Mg2Pd3Sb (P-3m1) (under biaxial strain of +2.4% in the (0001) plane, other dimensions fixed) was studied in HSEsol, where its density of states within about 0.2 eV of the Fermi level equals 0.302 states/eV per atom and its mean in-plane stress, positive in tension equals 5.772 GPa.
V2Si (I4/mcm) (using the Mo2Si cell parameters) was studied in HSE06, where its density of states within about 0.2 eV of the Fermi level equals 0.613 states/eV per atom.
IrPt2Al3 (Cmmm) was studied in WC, where its density of states within about 0.2 eV of the Fermi level equals 0.343 states/eV per atom.
Within PBEsol, PtNiAl2 (Fm-3m) is found to have a density of states within about 0.2 eV of the Fermi level of 0.389 states/eV per atom, a mean Fermi velocity of 7.933 10⁵ m/s, a shear modulus (Hill average) of 47.93 GPa, a Young's modulus (Hill average) of 132.5 GPa, an elastic constant C11 of 206.2 GPa and an elastic constant C12 of 178.1 GPa.
Within WC, CoNi2Cu (P4/mmm) (using the CoPt2Cu cell parameters) is found to have a density of states within about 0.2 eV of the Fermi level of 1.066 states/eV per atom, a mean Fermi velocity of 2.797 10⁵ m/s, a spin polarisation near the Fermi level of -66.42 % and a largest spin moment on one atom of 1.895 μB.
Within v2-sregTM, Ti3Ir2Ga3 (P-62m) is found to have a density of states within about 0.2 eV of the Fermi level of 0.374 states/eV per atom.
Within GAM, ZrPd2Mg (P6_3/mmc) is found to have a density of states within about 0.2 eV of the Fermi level of 0.729 states/eV per atom.
Within r2SCAN-L, PdAuIn2 (P-3m1) (-3% biaxial strain in the (0001) plane) is found to have a density of states within about 0.2 eV of the Fermi level of 0.503 states/eV per atom, a mean Fermi velocity of 7.979 10⁵ m/s, an energy relative to the unstrained cell of 10.95 meV/atom and a mean in-plane stress, positive in tension of -2.102 GPa.
Within HSE06, Hf4CN3 (Cmmm) is found to have a density of states within about 0.2 eV of the Fermi level of 0.214 states/eV per atom.
LaPdSn (P-62m) (+3% axial strain in the [11-20] direction) was studied in PBEsol, where its density of states within about 0.2 eV of the Fermi level equals 0.283 states/eV per atom, its energy relative to the unstrained cell equals 6.050 meV/atom and its uniaxial stress, positive in tension equals 2.793 GPa.
Within PBEsol, Y2Sc2CAs2 (I4/mmm) (using the Y2Sc2CSb2 cell parameters) is found to have a density of states within about 0.2 eV of the Fermi level of 0.960 states/eV per atom.
Within r2SCAN, TaMo2N (C2/m) is found to have a density of states within about 0.2 eV of the Fermi level of 0.494 states/eV per atom and a mean Fermi velocity of 5.263 10⁵ m/s.
Within LAK, Hf3SSe4Te (P3m1) (+0.5% axial strain in the [11-20] direction) is found to have a density of states within about 0.2 eV of the Fermi level of 0.138 states/eV per atom.
Pt5Sn (C2/m) was studied in AM05, where its density of states within about 0.2 eV of the Fermi level equals 0.738 states/eV per atom.
Within PBEsol, Si2Al (P4/mmm) is found to have a density of states within about 0.2 eV of the Fermi level of 0.399 states/eV per atom, a mean Fermi velocity of 10.13 10⁵ m/s, a Drude plasma energy (mean over directions) of 11.01 eV, a Drude plasma energy (in the basal plane) of 11.02 eV, a Drude plasma energy (along c) of 10.98 eV and a resistivity times mean free path, ρλ (mean over directions) of 5.577 10⁻¹⁶ Ω m².
Pt2B (Fm-3m) was studied in r2SCAN, where its density of states within about 0.2 eV of the Fermi level equals 0.238 states/eV per atom, its mean Fermi velocity equals 11.56 10⁵ m/s, its Drude plasma energy (mean over directions) equals 8.094 eV, its resistivity times mean free path, ρλ (mean over directions) equals 8.858 10⁻¹⁶ Ω m² and its energy relative to the Pnnm structure equals 55.25 meV/atom.
Ru3Al2Sn (P-3m1) was studied in HSE06, where its density of states within about 0.2 eV of the Fermi level equals 0.325 states/eV per atom, its shear modulus (Hill average) equals 123.8 GPa, its Young's modulus (Hill average) equals 313.3 GPa, its elastic constant C11 equals 383.9 GPa, its elastic constant C12 equals 141.1 GPa and its elastic constant C13 equals 144.5 GPa.
Within PBEsol, MoFe3 (I4/mmm) (remark: doubtful) is found to have a density of states within about 0.2 eV of the Fermi level of 1.128 states/eV per atom, a mean Fermi velocity of 2.990 10⁵ m/s, a spin polarisation near the Fermi level of -19.41 %, a shear modulus (Hill average) of 130.7 GPa, a Young's modulus (Hill average) of 334.6 GPa and an elastic constant C11 of 355.3 GPa.
Within r2SCAN, ZrRh2Ga (I4/mmm) is found to have a density of states within about 0.2 eV of the Fermi level of 0.267 states/eV per atom, a mean Fermi velocity of 6.995 10⁵ m/s, a Drude plasma energy (along c) of 7.897 eV, a resistivity times mean free path, ρλ (mean over directions) of 15.69 10⁻¹⁶ Ω m² and a resistivity times mean free path, ρλ (along c) of 5.861 10⁻¹⁶ Ω m².
CoPtSe4 (P2/m) (-3% axial strain in the [010] direction) was studied in LDA, where its density of states within about 0.2 eV of the Fermi level equals 0.390 states/eV per atom.
Y6Al2C (Fm-3m) (using the Y6Al2O cell parameters) was studied in optB88-vdW, where its density of states within about 0.2 eV of the Fermi level equals 0.645 states/eV per atom.
Co2Cd2Ge (P-3m1) was studied in LDA, where its density of states within about 0.2 eV of the Fermi level equals 0.763 states/eV per atom.
Within PBEsol, RuPdZn2 (Fm-3m) is found to have a density of states within about 0.2 eV of the Fermi level of 0.736 states/eV per atom, a mean Fermi velocity of 4.436 10⁵ m/s, a shear modulus (Hill average) of 77.24 GPa, a Young's modulus (Hill average) of 204.1 GPa, an elastic constant C11 of 250.0 GPa and an elastic constant C12 of 159.9 GPa.
Within vdW-DF3-opt2, RuIr3 (Cmmm) is found to have a density of states within about 0.2 eV of the Fermi level of 0.922 states/eV per atom, a mean Fermi velocity of 6.426 10⁵ m/s and an energy relative to the I4/mmm structure of 7.23 meV/atom.